RPBE run on Re2SeS3, sheet finished: density of states within about 0.2 eV of the Fermi level = 0.302 states/eV per atom
WC run on TiTaCoAl3 [Amm2], +1.5% biaxial strain in the (010) plane finished: theoretical band gap = 0.0 eV
DFT-LDA run on HfTi5N6 [P2/m, monoclinic], (001) in-plane biaxial strain of -3.6%, no out-of-plane cell relaxation finished: density of states within about 0.4 eV of the Fermi level = 0.352 states/eV per atom
vdW-DF-C09 run on FeTi2S3Se [Cm, monoclinic] finished: energy of formation = -1.3 eV/atom
DFT (PBEsol) run on EuIn2SiGe [I4mm, tetragonal] finished: volume = 23 Å³/atom
PBE+D3(BJ) run on GaBP2 [P3m1], +1.6% biaxial strain in the (0001) plane (remark: without LO-TO splitting) finished: top optical phonon = 707 cm-1
MACE-MPA-0+D3(BJ) (machine-learned potential) run on Ga4Al2P5As [Pmm2, orthorhombic], at 2 GPa finished: volume = 20 Å³/atom
AM05+SOC run on rock salt LuS finished: density of states within about 0.2 eV of the Fermi level = 0.400 states/eV per atom, mean Fermi velocity = 9.464 10⁵ m/s
SevenNet-0 (machine-learned potential) run on TiSiO4 [Fmmm, orthorhombic] finished: shear modulus (Hill average) = 19.23 GPa, Young's modulus (Hill average) = 54.16 GPa, Poisson's ratio (Hill average) = 0.408, longitudinal speed of sound in a polycrystal = 8.305 km/s, transverse speed of sound in a polycrystal = 3.271 km/s, elastic Debye temperature = 396.6 K
DFT-LDA run on Pb2TiSnO6 [I4mm, tetragonal], biaxially strained by +1.6% in the (001) plane finished: theoretical smallest direct gap = 2.276 eV
DFT (PBEsol) run on PtPdGeSi [Pm] finished: mean distance from the Pd site to its 10 nearest neighbours = 2.693 Å
rev-vdW-DF2 run on WMoSb2I2 [P-6m2, hexagonal] finished: volume = 24 Å³/atom